| Crystal | Space group | System | Functional | Remark | Result |
|---|---|---|---|---|---|
| Si (Fd-3m) substitutionally doped with 1.5×10²¹ cm⁻³ Zn (3.12 at.%) | - | periodic array of neutral dopants, at the undoped r2SCAN lattice, no spin-orbit coupling | DFT-r2SCAN | not checked against measurements | energy shift upon doping of the lowest component of the split valence band maximum -0.700 eV; Bloch spectral weight of the lowest level of the split VBM 20 %; dopant-induced energy shift of the second-lowest-lying state split from the valence-band edge 0.453 eV; spectral weight of the second-lowest VBM-derived level 77 % |
| monoclinic HfO₂(001) after amination, bearing bridging NH₂ at 3.8 nm⁻² and bridging OH at 3.8 nm⁻² | - | band of the twist of NH2 bonded to two Hf (mixed with the wag of NH2 bonded to two Hf; one mode per cell) at the reacting site before the step N-H* + SiMe3(NMe2) → N-SiMe3* + HNMe2, 1.1 nm² cell | DFT-PBEsol | not checked against measurements; less sure, as it couples to atoms that were held; rough, from few k-points | per-cell infrared absorption intensity summed over x and y in the surface plane 7.8 km/mol |
| clean (111) surface of bixbyite Y₂O₃ | - | reaction Y* + Hdmae(g) → Y(dmae)* + H* (on O) (dmae = 2-dimethylaminoethoxide) at a top Y atom (originally bonded to 5 O), 1.94 nm² cell | RPBE//r²SCAN+rVV10 | not checked against measurements; a state may be metastable | energy change on ligand uptake -1.54 eV |
| tetragonal HfSiO₄ | I4₁/amd | copper atom occupying a hafnium lattice site (CuHf), net spin 3 μB at charge 0 and 2 μB at charge -1 | HISS | the same atoms are lower as another defect; the spin is unsure; a lower electronic state was found; such values missed their lab check | PL FWHM (0 K, electron capture, initial charge 0) 0.63 eV |
| the aqueous equilibrium [Pt(C5H7O2)(H2O)2]⁺ ⇌ [Pt(C5H7O2)(OH)(H2O)] + H⁺ | - | ligand, in any protonation state: acetylacetonate | r²SCAN-D4/SMD//B3LYP-D4 with no outer waters and a literature proton hydration energy | the same calculation in ωB97M-V/SMD missed its lab check; the method's mean absolute error on like measurements is 4.0 log units; a structure keeps a stray imaginary mode | acid ionization constant (pK_a) at 25 °C 3.2 |
| hexagonal La₂O₃ | - | cobalt atom occupying a lanthanum lattice site (CoLa), charge -2, spin 1, about C1 symmetry, nucleus: Co with 3 O at 1.91 to 2.29 Å and 2 La at 3.08 to 3.10 Å, part of the defect and with the most spin | DD-PBE0 on HSE06 geometries | - | net spin within the atom's Voronoi cell 1.985 electrons |
| Al(N(CH₃)₂)(EtCp)* → Al(EtCp)* + N(CH₃)₂* at the Al/Ru-terminated RuAl(110) surface | - | - | harmonic transition-state theory on optB88-vdW//rev-vdW-DF2 | the same calculation in rev-vdW-DF2 missed its lab check on barriers | log10 kb (s⁻¹ per site, unit coverages) at 300 °C 7.8 |
| α-cristobalite SiO2(101) with 4.9 NH2 per nm² | - | etch step (*O)3SiF + HF(g) → (*O)2SiF2 + *OH (HF breaking the Si-O back bond, with a neighbouring group of the surface as the proton's relay), 1.63 nm² cell | r²SCAN+rVV10 | the surface is metastable, as it has a lower form | product Si-F bond length (new bond) 1.58 angstrom; product N-H bond length (new bond) 1.01 angstrom; product O-H bond length (new bond) 0.97 angstrom |
| water-phase oxidation of Ge-H in the SiGe model cluster GeH₂(SiH₃)-H by peroxyacetic acid with HF | - | 3 further explicit waters, etchant at 1 mol/L, its parts already together, one-step oxidation | ωB97M-V/C-PCM//B3LYP-D4 | this method missed its lab check; the change with temperature is unreliable; B3LYP-D4 and ωB97M-V disagree, so the saddle may be misplaced; probably too high, as this functional overestimates saddles with a long O-O bond; ωB97M-V's barriers for Ge and SiGe are far above those from measured etch rates | log10(k_Eyring/s⁻¹) per bond at 80 °C with 1 mol/L pre-associated etchant -8.4 |
| rutile SnO₂ | - | manganese atom occupying a tin lattice site (MnSn), net spin 4 μB at charge +1 and 3 μB at charge 0 | DD-r²SCAN | such values missed their lab check | ħω_eff, charge state q = +1, along the +1/0 configuration coordinate 29 meV; relaxation energy in charge state 0, from the equilibrium geometry of charge state +1 1.24 eV; Huang–Rhys factor in charge state 0, starting from the geometry of charge state +1 33; ħω_eff, charge state q = 0, along the +1/0 configuration coordinate 32 meV; PL FWHM (0 K, electron capture, initial charge +1) 0.53 eV |
| Si vacancy near the HfSiO₄/Si(001) interface | - | 4.6 Å into the Si from interface 1, the upper (001) face of Si against HfSiO4, at a site bonded to 4 Si, Fermi level at the VBM of Si, against Si | DFT-r2SCAN | one site in one model; a nearby site is lower; a lower state of another sort isn't counted; not checked against measurements | E_form(q = +2) 3.50 eV; E_form(q = 0) 3.17 eV; E_form(q = -2) 4.50 eV |
| RuO₄* → RuO₃* + O* on Ru(101̄5) precovered with 14.8 H/nm² | - | 1.35 nm² cell | harmonic transition-state theory on RPBE//rev-vdW-DF2 | the layer rearranges into a higher form than its reference, and a lower one may exist; the layer has a lower arrangement that the search missed; may be too fast, as any rise to the separated fragments isn't counted; further bonds break past the saddle | log₁₀ of the forward rate constant kf (s⁻¹) at 200 °C 10.5; log₁₀ of the forward rate constant kf (s⁻¹) at 300 °C 10.8; log₁₀ of the forward rate constant kf (s⁻¹) at 400 °C 11.1 |